| compound | system | theory | remark | result |
|---|---|---|---|---|
| free-standing α-Al<sub>2</sub>O<sub>3</sub> in the corundum structure (R-3c, (10-10) slab, thickness = 8 cation layers) | indexed on a 4.8 × 4.8 × 13.0 Å cell, 2×1 cell, bare, doped with 1 Y for Al per 123 Å² cell, dopants in the middle layers | LDA on r2SCAN+rVV10 geometries | not checked against measurements | solution energy (taking up bixbyite Y2O3 and giving off corundum) 1.353 eV per Y; unsigned change in vacuum-level step relative to the undoped film 0.03 eV |
| clean Pt(111) | one impact of a neutral 4 eV Xe atom, target at 0 K, bombarded at 45° to the normal, line of incidence 1.31 and 1.61 Å from two Pt atoms in the top surface plane, when the incident particle experiences the largest force | r2SCAN | not checked against measurements; one trajectory, not a mean | P.E. w.r.t. the resting slab and a non-interacting projectile 1.50 eV |
| AlN (wurtzite), Mg content 16.7% and Ti content 16.7% of cation sites | (0001) layer biaxially strained by -1%, one Al<sub>32</sub>Mg<sub>8</sub>Ti<sub>8</sub>N<sub>48</sub> quasirandom cell, no configurational averaging | LDA | the same calculation in r2SCAN+rVV10 missed its lab check | ε∞ (E ⊥ c) 5.33; optical dielectric constant along the c-axis 5.70 |
| amorphous mixed oxide of indium, gallium and zinc in the atomic proportions 1:1:2 | In atom (with a share of the trapped electrons; neighbours O at 2.09, 2.12 and 2.28 Å; nearest metal Zn at 2.53 Å; 2.9 Å from the defect) at interstitial H (charge -1; as a hydroxyl; nearest metals Zn at 2.6 Å, Zn at 2.6 Å, Ga at 2.6 Å, Ga at 2.6 Å and In at 2.9 Å) | LAK on r2SCAN geometries | such values missed their lab check, which had only other elements; a learned potential made the glass; metals trap two of the electrons, and in HSE06 such forms are almost never as stable as charge +1; includes a lasting rearrangement of the glass | ¹¹⁵In nuclear quadrupole coupling constant (C_Q) -404 MHz; EFG asymmetry parameter η 0.80 |
| third transition state in the aqueous cleavage of the Si-N bond of Si(OSiH3)2(OH)-NHSiH3 (a cluster model of silicon oxynitride) by water (helped by H3PO4) | 3 further explicit waters, etchant at 1 mol/L, associative path; at this point: Si-N breaks | B3LYP-D4/C-PCM | - | Si-N bond distance (bond to the leaving group) 2.472 Å; magnitude of the imaginary wavenumber 141 cm^-1 |
| H<sub>3</sub>O⁺-assisted cleavage of the Si–N bond by HF in water for the Si(CH<sub>3</sub>)<sub>3</sub>-NHSiH<sub>3</sub> cluster model of SiCN | direct reaction with 1 M pre-associated etchant without forming an adduct, 3 extra explicit solvent waters | r2SCAN-D4/SMD//B3LYP-D4 | this method missed its lab check; the change with temperature is unreliable; ωB97M-V's Si-N barriers are far below those from measured etch rates | log10 of the per-bond transition state theory rate in s⁻¹ at 80 °C with 1 M preformed etchant complex 7.7 |
| amorphous InGaZnO4 (cooled at 3 K/ps) | Ga atom (neighbours O at 1.78, 1.80 and 1.81 Å; nearest metal Ga at 2.58 Å; 1.83 Å from the defect) at an O vacancy (charge +1; the missing O was bonded to 3 Ga; nearest metals Ga at 1.8 Å, Ga at 2.0 Å, Ga at 2.4 Å, Ga at 2.8 Å and Zn at 3.4 Å) | r2SCAN | a learned potential made the glass; this form is never the stable one in HSE06 | atomic s spin population ρ<sub>s</sub> in the PAW sphere 0.009 electrons; p-orbital spin population in the atom's PAW sphere 0.052 electrons; d-orbital spin population in the atom's PAW sphere 0.027 electrons |
| amorphous mixed oxide of indium, gallium and zinc in the atomic proportions 10:1:1 | O atom (bonded to 4 In; 3.90 Å from the defect) at interstitial H (charge +1; as a hydroxyl; nearest metals In at 2.6 Å, In at 2.6 Å, In at 3.0 Å, In at 3.1 Å and In at 3.2 Å) | HSE06 on r2SCAN geometries | such values missed their lab check; a learned potential made the glass; includes a lasting rearrangement of the glass | ¹⁷O quadrupole coupling constant (C_Q) -4.03 MHz |
| a parallel bilayer of WS2 in AbA BcB stacking | under a vertical pressure of 4 GPa, sites lettered from the bottom, anions in capitals | rev-vdW-DF2 | not checked against measurements; sensitive to the choice of valence shells | interlayer distance between facing atomic planes 2.727 Å |
| elementary step MoCl<sub>5</sub>* → MoCl<sub>4</sub>* + Cl* on C<sub>2</sub>H<sub>5</sub>-covered Mo(110) with 3.6 preadsorbed C<sub>2</sub>H<sub>5</sub> per nm² | 1.12 nm² of surface per periodic cell | r2SCAN+rVV10//rev-vdW-DF2 | the same calculation in rev-vdW-DF2 missed its lab check on clean surfaces' barriers; the clean surface's value is doubtful; only an estimate, as no saddle converged; further bonds break past the saddle | transition-state energy relative to that on the clean surface, both referenced to the gas phase 0.79 eV |
| Si<sub>2</sub> on the Al/Co-terminated (110) surface of CoAl | - | rev-vdW-DF2 | this method missed its lab check | formation energy relative to SiH<sub>4</sub>(g) and H<sub>2</sub>(g) -1.37 eV |
| gaseous BMe2(SMe) | name: (methanethiolato)dimethylborane | r2SCAN-D4//ωB97X-D3(BJ) | not checked against measurements | IP_vert 9.25 eV; adiabatic ionization energy 8.76 eV |